Pt3Se2 in Cmmm by r2SCAN+rVV10 -> formation enthalpy -0.2 eV atom⁻¹
Mg5CrAs4 in Pm by r2SCAN+rVV10 -> formation enthalpy -0.6 eV atom⁻¹
SnCa₃O₅ in Cmc2₁, no. 36, ISPIN = 1 by r²SCAN -> formation enthalpy -2.8 eV atom⁻¹
Au₃LaC₃ in P-1, no. 2 by r²SCAN -> formation enthalpy -0.3 eV atom⁻¹
In₁₁Ni₂Co₅ in P1, no. 1 by LDA -> formation enthalpy -0.1 eV atom⁻¹
NiSrC in P-1, no. 2 by r²SCAN -> formation enthalpy -0.1 eV atom⁻¹
Rh₂Si₃Bi in Pm, no. 6 by r²SCAN -> formation enthalpy -0.5 eV atom⁻¹
Al₂Co in P-62m, no. 189 by r²SCAN -> formation enthalpy -0.3 eV atom⁻¹
CaB2O4 in Pbcn by r²SCAN -> formation enthalpy -2.9 eV atom⁻¹; vs lab value: formation enthalpy -2031 kJ/mol, or -3.0071 eV/atom (298 K)
CoRu2 in P-3m1 by r²SCAN -> formation enthalpy 0.1 eV atom⁻¹
KLa4AlTi2O12 in P4/mmm by B3LYP -> formation enthalpy -3.5 eV atom⁻¹
SbSe₃ in R-3, no. 148 by r2SCAN+rVV10 -> formation enthalpy 0.0 eV atom⁻¹
AgAcO₂ in R-3m, no. 166 by r²SCAN -> formation enthalpy -2.3 eV atom⁻¹
LaMnHfO5 in P1 by r2SCAN+U -> formation enthalpy -3.3 eV atom⁻¹
GeRuSiO₆ in P1, no. 1 by r²SCAN -> formation enthalpy -1.9 eV atom⁻¹
Bi₂Sn₃ in P-3m1, no. 164 by r2SCAN+rVV10 -> formation enthalpy 0.0 eV atom⁻¹
Fe₃Ge in I4/mmm, no. 139 by r²SCAN -> formation enthalpy 0.0 eV atom⁻¹
MgAl2TiO6 in R-3 by r2SCAN+rVV10 -> formation enthalpy -3.3 eV atom⁻¹
IrMg₃O₆ in R3, no. 146 by r²SCAN -> formation enthalpy -2.1 eV atom⁻¹
CoTaB in P-62m, no. 189, ISPIN = 1 by r²SCAN -> formation enthalpy -0.6 eV atom⁻¹
CrMnBaO₆ in P2₁/m, no. 11 by r2SCAN+U -> formation enthalpy -2.2 eV atom⁻¹
Ni₂CoTiSb₄ in P4/mmm, no. 123 by r2SCAN+rVV10 -> formation enthalpy -0.1 eV atom⁻¹
Sr6(O2)7 in C2/m by r²SCAN -> formation enthalpy -1.9 eV atom⁻¹
Pd7Te in Fm-3m by r²SCAN -> formation enthalpy -0.1 eV atom⁻¹
Ni₃Mn₂Th in Cmmm, no. 65 by r²SCAN -> formation enthalpy -0.3 eV atom⁻¹
Ga2MoO6 in Pbcn by r²SCAN -> formation enthalpy -2.0 eV atom⁻¹
Fe₂O(SO₄)₂·6H₂O in P-1, no. 2 by r2SCAN+U -> formation enthalpy -1.3 eV atom⁻¹
BiWNb₆ in I4/mmm, no. 139 by r²SCAN -> formation enthalpy 0.1 eV atom⁻¹
PdGeAs2 in Pbcn by r2SCAN+rVV10 -> formation enthalpy -0.2 eV atom⁻¹
CsRb3CaCr3Br6Cl6 in P4mm by r2SCAN+rVV10 -> formation enthalpy -1.8 eV atom⁻¹
SnZrY₂O₆ in C2, no. 5 by r²SCAN -> formation enthalpy -3.3 eV atom⁻¹
ScZn₃AgSe₅ in C222₁, no. 20 by r2SCAN+rVV10 -> formation enthalpy -0.9 eV atom⁻¹